Within DFT-LDA, rhombohedral Cr2Te3 (space group R-3, no. 148) is found to have a unit-cell edge length a of 6.641 Å, a unit-cell edge length c of 17.10 Å, a ρ of 7.424 g cm⁻³, a mean nearest-neighbour distance of 2.646 Å, a smallest first-neighbour distance of tellurium of 2.640 Å and a first-shell Te bond distance (max.) of 2.666 Å. In the lab, Cr2Te3 (P-31c) shows a density of 7 g/cm³.
monoclinic HfSnO4 (space group P21/c, no. 14) (+1% uniaxial strain parallel to [001]) was studied in GGA-PBEsol, where its unit-cell edge length a equals 5.794 Å, its b equals 4.759 Å, its unit-cell edge length c equals 5.819 Å, its ρ equals 8.100 g cm⁻³, its mean nearest-neighbour distance equals 2.068 Å and its smallest first-neighbour distance of hafnium equals 2.077 Å.
Within GGA-PBE, rhombohedral ordered In0.5Ga0.5As (space group R-3m, no. 166) ((0001) plane strained biaxially by +1.6%) is found to have a unit-cell edge length a of 4.008 Å, a unit-cell edge length c of 18.91 Å, a ρ of 6.331 g cm⁻³, a mean nearest-neighbour distance of 2.762 Å, a smallest first-neighbour distance of arsenic of 2.722 Å and a first-shell As bond distance (max.) of 2.882 Å.
rhombohedral Sr3LaFeO6 (space group R-3c, no. 167) was studied in PBE+U, where its unit-cell edge length a equals 9.925 Å and its unit-cell edge length c equals 11.88 Å.